Computed values

Compound & Space group & System & Functional & Remark & Result \\
\hline
initially bare monoclinic HfO2(-111), after adding 10.7 HF per nm² & - & one impact of a neutral 50 eV Ar atom, normal incidence, impact line 1.26 Å from a H atom 0.3 Å below the top and 1.79 Å from a F atom 0.2 Å below the top, slab at 0 K, at peak force on the projectile & r2SCAN+rVV10 on r2SCAN geometries & not checked against measurements; one trajectory, not a mean & potential energy change ΔE$_{pot}$ from the resting slab and far-off projectile 15.38 eV \\
a-InGaZnO (In:Ga:Zn = 5:1:6) & - & O atom (bonded to 1 Ga and 2 Zn at 1.84 to 1.98 Å), non-defective cell, melt-quench realization 6 & r2SCAN & such values missed their lab check; a learned potential made the glass & NQCC C_Q for ¹⁷O 5.15 MHz; electric field gradient asymmetry parameter 0.81 \\
beta-silicon nitride & P6$_{3}$/m, No. 176 & carbon–hafnium complex (C$_\text{Si}$–Hf$_\text{Si}$), total spin moment of 0 μB in the -2 charge state and 1 μB in the -3 charge state & HISS & it has rearranged away from the named sites; such barriers missed their lab check, and real ones can be far lower & classical electron trapping barrier from configuration-coordinate potential energy curves, defect charge -2 before capture 0.08 eV; electron capture barrier from Marcus theory (initial charge state -2) 0.05 eV \\
amorphous In-Ga-O with In:Ga = 1:2 & - & O atom (bonded to 1 In and 2 Ga at 1.83 to 2.09 Å), non-defective cell, melt-quench realization 4 & HSE06 on r2SCAN geometries & such values missed their lab check; a learned potential made the glass & NQCC C_Q for ¹⁷O 5.00 MHz \\
gaseous Pt(OH)(hfac) & - & name: (hexafluoroacetylacetonato)(hydroxo)platinum & binary-encounter-Bethe (BEB) theory on G0W0 levels//ωB97X-D3(BJ) & not checked against measurements & total electron ionization (EI) cross-section maximum 26.5 Å²; electron energy at the ionization cross section maximum 99 eV \\
amorphous Ga-Zn oxide (Ga:Zn = 1:2) & - & O atom (bonded to 3 Zn; to 1 Ga and 2 Zn without the defect; 1.46 Å from the defect) at interstitial H (charge -1; as a hydroxyl; nearest metals Ga at 2.4 Å, Zn at 2.5 Å, Zn at 2.5 Å, Zn at 2.7 Å and Zn at 2.7 Å) & HSE06 on r2SCAN geometries & such values missed their lab check; a learned potential made the glass; metals trap two of the electrons, and in HSE06 such forms are almost never as stable as charge +1; includes a lasting rearrangement of the glass & NQCC C_Q for ¹⁷O -3.22 MHz \\
amorphous In-Zn-O with In:Zn = 2:1 & - & O atom (neighbours Zn at 2.10 Å (which has 4 O), In at 2.13 Å (5 O), In at 2.15 Å (6 O), In at 2.21 Å (6 O)), defect-free, melt-quenched sample 2, broadened by 1 eV, energy scale aligned to the experimental peak of ZnO & LAK with a full core hole on r2SCAN geometries & such values missed their lab check; a learned potential made the glass & oxygen K-edge XAS onset (0.25 Mb cross-section threshold) 531.46 eV; centre of gravity of the oxygen K-edge X-ray absorption spectrum over 528–548 eV 538.31 eV; oxygen K-edge absorption peak energy (1st of 4 peaks) 533.5 eV; E$_{peak}$ (O K-edge XAS, 2nd of 4 peaks) 538.2 eV; photon energy at the 3rd of 4 O K-edge absorption maxima 540.5 eV; energy of the 4th of 4 peaks in the oxygen K-edge X-ray absorption spectrum 545.9 eV \\
amorphous In-Ga-Zn oxide (In:Ga:Zn = 2:1:2) & - & 16 O atoms (those within 4 Å of the defect) at an O vacancy holding two H (charge 0; as two H on metals; the missing O was bonded to 3 In and 1 Zn; nearest metals In at 2.0 Å, Zn at 2.1 Å, In at 2.2 Å, In at 2.3 Å and Zn at 3.6 Å) & r2SCAN & not checked against measurements; a learned potential made the glass & mean initial-state ΔE$_{B}$(O 1s) relative to the same atoms with no defect -0.06 eV \\
layered hexagonal (held flat) GaN with In on 16.7% of the cation sites & - & clamped to the wurtzite phase's (0001) plane at +2% biaxial strain, one quasi-random Ga40In8N48 cell & PBEsol & not checked against measurements & ΔE relative to the wurtzite film 438.1 meV per formula unit \\
a-InGaZnO (In:Ga:Zn = 2:1:1) & - & O atom (bonded to 4 In at 2.07 to 2.33 Å), non-defective cell, melt-quench realization 8 & r2SCAN & such values missed their lab check; a learned potential made the glass; the sign means little, as η is near 1 & NQCC C_Q for ¹⁷O -1.20 MHz; electric field gradient asymmetry parameter 0.95 \\
gas-phase decomplexation of tetrahydrofuran from Fe(CO)$_{3}$(thf) & - & thf: tetrahydrofuran & ωB97M-V//ωB97X-D3(BJ) & not checked against measurements & BDE(0 K) 1.01 eV \\
the gas-phase dissociative electron attachment e⁻ + PdCp(OH) → PdCp + OH⁻ & - & - & CCSD(T)//ωB97X-D3(BJ) & not checked against measurements; a ground state's spin is unsure; a structure keeps a stray imaginary mode & thermodynamic energy threshold E$_{thr}$ at 0 K 1.01 eV \\
Mo grain-boundary diffusion in the (10$\bar{1}$1)[1$\bar{2}$10] symmetric tilt GB of HCP Ru & - & - & r2SCAN & this method missed its lab check & sum of migration energy along [1$\bar{2}$10] and any defect formation energy 3.89 eV; sum of migration energy along [10$\bar{1}$$\bar{2}$] and any defect formation energy 4.56 eV; change in diffusion activation energy from bulk to boundary (direction of lowest activation energy) -1.37 eV; lowest grain-boundary diffusion activation energy relative to bulk, including the segregation energy -1.59 eV \\
the reaction Hf(NH)F2* → Hf(NH)F* + F* on Hf/N-terminated HfN(100) & - & - & RPBE//rev-vdW-DF2 & this method puts whole depositions too far uphill & surface reaction energy ΔE, each adsorbate in its own cell 0.13 eV \\
Si-O bond-breaking step in wet etching of SiO$_{2}$ (modeled by the Si(OSiH$_{3}$)$_{2}$F-OSiH$_{3}$ cluster) by liquid water & - & associative reaction in pure water with 3 more waters included explicitly & ωB97M-V/SMD//B3LYP-D4 & this method missed its lab check & electronic energy ΔE of the third TS (transfer of H) measured from the isolated reactants -2.1 kJ mol⁻¹ \\
wurtzite beryllium oxide & P6$_{3}$mc, No. 186 & interstitial sodium (Na$_\text{i}$) diffusion, path: the lowest for long-range travel within one plane, charge +1 & r2SCAN & not checked against measurements & migration barrier at a hydrostatic volumetric strain of -1.5% 0.607 eV; migration barrier at a hydrostatic volumetric strain of +1.5% 0.597 eV; migration energy at -2% biaxial strain in the (001) plane 0.402 eV; migration energy at +2% biaxial strain in the (001) plane 0.790 eV; migration energy at -1% strain under uniaxial stress along [100], most favorable orientation 0.562 eV; migration energy at +1% strain under uniaxial stress along [100], most favorable orientation 0.638 eV \\
(Ge, Ti):Hf$_{0.5}$Zr$_{0.5}$O$_{2}$, antipolar orthorhombic Pbca, Ge/(all cations) = 6.25%, Ti/(all cations) = 6.25% & - & fully relaxed Hf$_{14}$Zr$_{14}$Ge$_{2}$Ti$_{2}$O$_{64}$ supercell, one special quasi-random structure & r2SCAN+rVV10 & not checked against measurements & energy relative to the polar o-phase (Pca2_1) 18.8 meV per formula unit \\
uptake of one C$_{4}$H$_{6}$O$_{5}$ molecule by [Hf(OH)$_{4}$(H$_{2}$O)$_{2}$](aq) to produce [Hf(C$_{4}$H$_{3}$O$_{5}$)(OH)(H$_{2}$O)$_{3}$](aq) with loss of 2 H$_{2}$O & - & ligand, in any protonation state: L-malate & ωB97M-V/SMD//B3LYP-D4 with 12 explicit outer waters plus a DLPNO-CCSD(T) correction found without them & not checked against measurements, and ωB97M-V/SMD's mean absolute error on binding constants is 2.5 log units & log10(K$_{eq}$) at T = 25 °C 12.4 \\
GaAl$_{3}$P$_{4}$ & P$\bar{4}$3m, No. 215 & substitutional ruthenium impurity at the gallium site (Ru$_\text{Ga}$), ordered alloy & DD-RSH-CAM & - & nearest-neighbour Ru–P distance, charge state -2 2.37 angstrom; ruthenium displacement from the lattice site in the -2 charge state 0.00 angstrom \\
cubic boron arsenide & F$\bar{4}$3m, No. 216 & beryllium–vacancy complex (Be$_\text{B}$–V$_\text{As}$), charge 0, atom: As with 3 B at 2.06 to 2.09 Å and 1 Be at 2.18 Å, 2.2 Å from the defect & HSE06 ΔSCF on r2SCAN geometries & such values missed their lab check; one k-point can split like atoms by about 0.3 eV & As 3d binding energy shift with respect to the pristine bulk -0.64 eV \\
O vacancy near the HfO$_{2}$/In-terminated InP(001) interface & - & 1.2 Å into the amorphous HfO2 from interface 1, the upper cation-terminated (001) face of InP against HfO2, at a site bonded to 2 Hf + 1 In & TASK & one site in one model; a nearby site is lower; a lower state of another sort isn't counted; a lower structure may be missing; the same calculation in HSE06 missed its lab check & trap energy E$_{T}$ − E$_{V}$ for the +2/0 transition, with respect to the InP valence band 0.85 eV \\
tetragonal strontium titanate & - & substitutional mercury impurity at the titanium site (Hg$_\text{Ti}$), charge -1, spin 1/2, about C1 symmetry, nucleus: O with 1 Ti at 1.91 Å, 1 Hg at 2.09 Å and 4 Sr at 2.56 to 3.04 Å, 2.09 Å from the atom with the most spin, mean of 2 alike & HSE06 & this charge is never the stable one; some of the distortion may be the host's own & integrated p spin density inside the atomic PAW sphere 0.153 electrons \\
HfZrO4 & Pc & S on O's site, polar orthorhombic phase, Hf and Zr in alternate (001) planes, charge -1, spin 1/2, on the O site with 1 Hf and 2 Zr at a mean 2.11 Å, about C1 symmetry, nucleus: S with 2 Zr at 2.37 to 2.41 Å, 2 Hf at 2.47 to 3.00 Å and 2 O at 2.62 to 2.72 Å, part of the defect, 2.37 Å from the atom with the most spin & DD-PBE0 on HSE06 geometries & - & ³³S nuclear quadrupole coupling constant -7.42 MHz; net spin within the atom's Voronoi cell 0.012 electrons \\
Ti on S's site in free-standing monolayer 1T-HfS2 & - & - & HSE06 & a further charge may be stable & lowest-energy charge state for a mid-gap Fermi level 2 e; highest thermodynamically stable charge state 2 e; most negative thermodynamically stable charge 0.00 e \\